Computed values

formula & space group & system & method & remark & substitution energy [eV] \\
\hline
Nb2Mo2S5Se3 & P1 & Sb substituting for Se (site 1 of 3), 1 in 6 & HSE06+D3(BJ) & doubtful: the cells may differ in a second way, such as a distortion that only some of them made, so their differences needn't come from the stated change & 1.67 \\
ordered Ta$_{0.375}$Nb$_{0.625}$P & Cm, No. 8 & germanium incorporated on the phosphorus sublattice ($\mathrm{Ge_{P}}$) (site 4 of 8), 1 in 16 & r2SCAN+SOC & doubtful: it includes the strain energy of another functional's geometry & 1.95 \\
Ga$_{5}$Ni & I4/mcm, No. 140 & platinum incorporated on the nickel sublattice ($\mathrm{Pt_{Ni}}$), 1 in 4 & HSE06 hybrid DFT & - & -1.06 \\
D022 vanadium trialuminide & I4/mmm, No. 139 & scandium incorporated on the vanadium sublattice ($\mathrm{Sc_{V}}$), 1 in 9 & DFT (PBEsol) & - & 0.04 \\
Al$_{5}$W & P6$_{3}$22, No. 182 & molybdenum incorporated on the aluminum sublattice ($\mathrm{Mo_{Al}}$) (site 3 of 3), 1 in 30 & PET-OMat-S (machine-learned potential) & - & 0.56 \\
AuRh$_{3}$Y$_{4}$ & P4/mmm, No. 123 & lanthanum incorporated on the yttrium sublattice ($\mathrm{La_{Y}}$) (13-fold site), 1 in 16 & DFT (PBEsol) & - & 0.52 \\
Ru$_{2}$La$_{2}$CGe$_{2}$ & C2/m, No. 12 & yttrium incorporated on the lanthanum sublattice ($\mathrm{Y_{La}}$), 1 in 8 & r2SCAN meta-GGA & - & 0.09 \\
Be2CuGaTe4 & I-42m & I substituting for Te, 1 in 16 & r2SCAN meta-GGA & - & 1.34 \\
IrTa & Pmma, No. 51 & gold incorporated on the iridium sublattice ($\mathrm{Au_{Ir}}$) (site 1 of 2), 1 in 12 & r2SCAN+rVV10 & - & 1.28 \\
Zn$_{2}$HgSSe$_{2}$ & P3m1, No. 156 & lithium incorporated on the mercury sublattice ($\mathrm{Li_{Hg}}$), 1 in 4 & AM05 & doubtful: it includes the strain energy of another functional's geometry & -1.36 \\
In$_{2}$RhMg$_{6}$ & P31m, No. 157 & aluminum incorporated on the indium sublattice ($\mathrm{Al_{In}}$), 1 in 12 & DFT (PBEsol) & - & 0.41 \\
rhombohedral bismuth triselenide & R$\bar{3}$m, No. 166 & yttrium incorporated on the bismuth sublattice ($\mathrm{Y_{Bi}}$), 1 in 14 & rev-vdW-DF2 & doubtful: it includes the strain energy of another functional's geometry & -3.85 \\
Mo$_{3}$V$_{8}$Ti & P3m1, No. 156 & lead incorporated on the molybdenum sublattice ($\mathrm{Pb_{Mo}}$) (next to 3 Mo, 1 Ti and 12 V), 1 in 9 & r2SCAN meta-GGA & - & 1.29 \\
NiCu6Al & P4/mmm & Pt substituting for Cu (next to 2 Al, 8 Cu and 2 Ni), 1 in 24 & DFT (PBEsol) & - & -0.80 \\
AlBa$_{2}$LiS$_{4}$ & P2$_{1}$/m, No. 11 & bromine incorporated on the sulfur sublattice ($\mathrm{Br_{S}}$) (site 1 of 3), 1 in 16 & DFT (PBEsol) & - & 1.01 \\
AlInCu$_{2}$Te$_{4}$ & I$\bar{4}$, No. 82 & germanium incorporated on the indium sublattice ($\mathrm{Ge_{In}}$), 1 in 5 & MACE-MPA-0 (machine-learned potential) & - & 0.99 \\
Zr3Se2Te4 & P-3m1 & Cl substituting for Se, 1 in 8 & r2SCAN meta-GGA & doubtful: it includes the strain energy of another functional's geometry & -0.29 \\
ordered Hg$_{0.6}$Zn$_{0.4}$Se & Cm, No. 8 & bismuth incorporated on the mercury sublattice ($\mathrm{Bi_{Hg}}$) (site 2 of 3), 1 in 9 & revTPSS & doubtful: it includes the strain energy of another functional's geometry & 0.67 \\
4Hb-tantalum(IV) selenide & - & copper incorporated on the tantalum sublattice ($\mathrm{Cu_{Ta}}$) (site 2 of 2), 1 in 12 & r2SCAN+D3(BJ) & - & 3.63 \\
In$_{2}$Cs$_{2}$As$_{2}$O & C2/m, No. 12 & selenium incorporated on the arsenic sublattice ($\mathrm{Se_{As}}$), 1 in 8 & r2SCAN+SOC & doubtful: it includes the strain energy of another functional's geometry & -0.36 \\
Zn$_{2}$Pt$_{7}$Sr$_{3}$ & C2/m, No. 12 & nickel incorporated on the zinc sublattice ($\mathrm{Ni_{Zn}}$), 1 in 6 & r2SCAN+rVV10 & - & 1.02 \\
cobalt monotelluride & P4/nmm, No. 129 & gallium incorporated on the cobalt sublattice ($\mathrm{Ga_{Co}}$), 1 in 16 & r2SCAN+rVV10 & - & 0.04 \\
In$_{6}$NP$_{4}$As & R3, No. 146 & silicon incorporated on the phosphorus sublattice ($\mathrm{Si_{P}}$) (site 2 of 2), 1 in 8 & r2SCAN meta-GGA & - & 2.02 \\
In$_{3}$Sc$_{2}$YN$_{6}$ & Pmmm, No. 47 & silicon incorporated on the nitrogen sublattice ($\mathrm{Si_{N}}$) (next to 4 In and 2 Sc), 1 in 24 & DFT (PBEsol) & - & 4.64 \\